First-principles data

P3Se3O2 [I4/mmm]
functional: rev-vdW-DF2
heat of formation: -0.2 eV atom⁻¹

Nb5Te2 [I4/mmm]
functional: PET-OMat-S (machine-learned potential)
remark: doubtful: it includes the strain energy of another functional's geometry
heat of formation: -0.2 eV atom⁻¹

Gd-Au-Li compound GdAu2Li [#225]
functional: PBEsol
heat of formation: -0.7 eV atom⁻¹

PbSiCl6 [#225]
functional: PBEsol+D3
remark: doubtful: it includes the strain energy of another functional's geometry
heat of formation: -1.0 eV atom⁻¹

ScGeTaO6 [#102]
functional: LDA
remark: doubtful: it includes the strain energy of another functional's geometry
heat of formation: -3.0 eV atom⁻¹

tetragonal Lu2Ge2O7
functional: MACE-MPA-0 (machine-learned potential)
heat of formation: -2.8 eV atom⁻¹

Mo-Pt-Ni compound MoPt4Ni4 [#139]
functional: PBEsol
heat of formation: -0.1 eV atom⁻¹

CoS [P63/mmc]
functional: rSCAN
remark: doubtful: it includes the strain energy of another functional's geometry
heat of formation: -0.1 eV atom⁻¹
experiment: CoS (α): formation enthalpy = -19.3 kcal/mol (298 K, precipitated)

Li-Zn compound Li4Zn3 [#191]
functional: WC
heat of formation: -0.2 eV atom⁻¹

MgLa2FeO6 (magnesium lanthanum iron oxide) [#12]
functional: MS-B86bl
remark: doubtful: it includes the strain energy of another functional's geometry
heat of formation: -2.6 eV atom⁻¹

Sn3SSe2Te3 [#156]
functional: PET-OMat-S (machine-learned potential)
remark: doubtful: it includes the strain energy of another functional's geometry
heat of formation: -0.2 eV atom⁻¹

La-Cu-Sn compound La3Cu2Sn4 [#12]
functional: optB88-vdW
heat of formation: -0.6 eV atom⁻¹

La-Pd-In compound La4Pd5In [#123]
functional: r2SCAN+SOC
heat of formation: -0.7 eV atom⁻¹

ScTiSnN (scandium titanium tin nitride) [#164]
functional: TPSS
remark: doubtful: it includes the strain energy of another functional's geometry
heat of formation: -1.3 eV atom⁻¹

Ta3SiC [#63]
functional: HSE06
heat of formation: -0.8 eV atom⁻¹

Ba3Pb4 [Immm]
functional: r²SCAN
heat of formation: -0.7 eV atom⁻¹

Ag2CuAsS4 [Aem2]
functional: PBEsol
heat of formation: -0.1 eV atom⁻¹

Fe2NiPtGe8 (iron nickel platinum germanide) [#71]
functional: PBEsol
heat of formation: -0.1 eV atom⁻¹

Hf3ZrAs4O2 [Amm2]
functional: HSE06
remark: doubtful: it includes the strain energy of another functional's geometry
heat of formation: -1.6 eV atom⁻¹

ScHf3C2Te2 [P-6m2]
functional: rMS-RPBEl
remark: doubtful: it includes the strain energy of another functional's geometry
heat of formation: -0.9 eV atom⁻¹

CsRbPdC2 (cesium rubidium palladium carbide) [#156]
functional: MS0
heat of formation: 0.0 eV atom⁻¹

P2AsSe2 [#12]
functional: r²SCAN
remark: doubtful: it includes the strain energy of another functional's geometry
heat of formation: 0.1 eV atom⁻¹

Hf-Zr-Nb-Ga compound HfZrNb2Ga2 [#123]
functional: PBEsol
heat of formation: -0.4 eV atom⁻¹

V2CTe [#194]
functional: LDA
heat of formation: -0.3 eV atom⁻¹

In5As2P2Sb [#1], ordered, space group P1, 44% unlike pairs
functional: MACE-MPA-0 (machine-learned potential)
heat of formation: -0.2 eV atom⁻¹

Er-Ni-Ga compound ErNiGa5 [#123]
functional: r²SCAN
heat of formation: -0.4 eV atom⁻¹

Cr-Pb compound Cr7Pb [#139]
functional: PBEsol
remark: doubtful
heat of formation: 0.3 eV atom⁻¹

Zn7S2Te5 [#160]
functional: GAM
remark: doubtful: it includes the strain energy of another functional's geometry
heat of formation: -0.3 eV atom⁻¹

InGeP [P3m1]
functional: RPA@r2SCAN
heat of formation: -0.2 eV atom⁻¹

CsLuO2 [R-3m]
functional: MACE-MPA-0 (machine-learned potential)
heat of formation: -2.8 eV atom⁻¹

GeCO4 [#82]
functional: optB86b-vdW
heat of formation: -1.4 eV atom⁻¹

NbRhCu4 [F-43m]
functional: rSCAN
remark: doubtful: it includes the strain energy of another functional's geometry
heat of formation: -0.1 eV atom⁻¹